{"formula": "hexagonal BaPb2F6", "sg": "P-6, no. 174", "xc": "HSEsol", "theoretical least direct gap [eV]": 5.50, "density [g/cm³]": 7.79}
{"formula": "orthorhombic MnCuAsS", "sg": "Cmcm, no. 63", "xc": "r2SCAN meta-GGA", "volume [Å³/atom]": 18.6}
{"formula": "tetragonal GdPaO4", "sg": "I41/amd, no. 141", "xc": "r2SCAN meta-GGA", "shear modulus [GPa]": 83, "Young's modulus [GPa]": 221}
{"formula": "tetragonal Mn2Ga", "sg": "P4/nmm, no. 129", "xc": "r2SCAN meta-GGA", "largest atomic moment [μB]": 3.78, "magnetisation [T]": 0.00, "size of the spin polarisation at Fermi level [%]": 0.0, "lead of parallel spins over the best other order [meV per magnetic atom]": -5, "measured": "Mn2Ga (D0_22, I4/mmm): saturation magnetisation 0.59 T (298 K)"}
{"formula": "tetragonal Ni5CuP", "sg": "P4/mmm, no. 123", "xc": "DFT (PBE)", "theoretical band gap [eV]": 0.00}
{"formula": "Na2NiF4", "sg": "I4/mmm", "xc": "r2SCAN+rVV10", "net magnetic moment [μB/atom]": 0.00}
{"formula": "K3Fe4(PO4)4", "sg": "P1", "xc": "r2SCAN meta-GGA", "density [g/cm³]": 2.92, "energy above competing phases [meV/atom]": 40, "cohesive energy [eV/atom]": 5.13, "states at Fermi level [per eV per atom]": 0.54}
{"formula": "trigonal AgBiSe2", "sg": "P3m1, no. 156", "xc": "r2SCAN+rVV10", "bulk modulus [GPa]": 58}
{"formula": "orthorhombic Be2PN3", "sg": "Cmc21, no. 36", "xc": "DFT (PBE)", "net magnetic moment [μB/atom]": 0.00}
{"formula": "monoclinic Fe(OH)2F", "sg": "Cc, no. 9", "case": "transition: Néel", "xc": "r2SCAN+U fit to orders, Monte Carlo", "Néel temperature by the fit to orders [K]": 427}
{"formula": "HBO2", "sg": "P1", "xc": "HSE06 hybrid DFT", "theoretical band gap [eV]": 7.99}
{"formula": "tetragonal IrPb2", "sg": "I4/mcm, no. 140", "xc": "r2SCAN meta-GGA", "formation energy [eV/atom]": 0.14}
{"formula": "CaPbMn2O6", "sg": "Pmn21", "xc": "r2SCAN+U", "formation energy [eV/atom]": -2.05}
{"formula": "monoclinic ZrCo2Be2", "sg": "C2/m, no. 12", "xc": "r2SCAN meta-GGA", "largest atomic moment [μB]": 1.28, "magnetisation [T]": 0.00, "size of the spin polarisation at Fermi level [%]": 0.0, "lead of parallel spins over the best other order [meV per magnetic atom]": -76}
{"formula": "GdAl2Si2", "sg": "P-3m1", "xc": "DFT (PBE)", "bulk modulus [GPa]": 75}
{"formula": "tetragonal HfCr2B2", "sg": "I4/mmm, no. 139", "xc": "r2SCAN meta-GGA", "formation energy [eV/atom]": -0.51}
{"formula": "Zn2TcO4", "sg": "P4122", "xc": "r2SCAN meta-GGA", "net magnetic moment [μB/atom]": 0.00}
{"formula": "orthorhombic EuI2", "sg": "Pnma, no. 62", "xc": "r2SCAN+rVV10", "net magnetic moment [μB/atom]": 2.33}
{"formula": "α-ZrNI", "sg": "Pmmn, no. 59", "xc": "r2SCAN meta-GGA", "energy given off on taking up O2 [eV per molecule]": 6.45, "mass that the first step takes up as O2 [%]": 10.3}
{"formula": "triclinic PbTcI2Cl4", "sg": "P-1, no. 2", "xc": "r2SCAN+rVV10", "density [g/cm³]": 4.86, "cohesive energy [eV/atom]": 3.12}
{"formula": "rhombohedral Mo2Mn4AlSi", "sg": "R-3m, no. 166", "xc": "r2SCAN meta-GGA", "theoretical band gap [eV]": 0.00}
{"formula": "SrCa3B16O28", "sg": "Pm", "xc": "G0W0 with the Bethe-Salpeter equation (from r2SCAN)", "theoretical optical gap by G0W0 and the Bethe-Salpeter equation [eV]": 9.46, "theoretical binding energy of the exciton that the optical gap counts [eV]": 1.24}
{"formula": "monoclinic Na3CoAl2O6", "sg": "C2/m, no. 12", "xc": "r2SCAN meta-GGA", "formation energy [eV/atom]": -2.39}
{"formula": "triclinic KAg2BS3", "sg": "P-1, no. 2", "xc": "r2SCAN+rVV10", "net magnetic moment [μB/atom]": 0.00}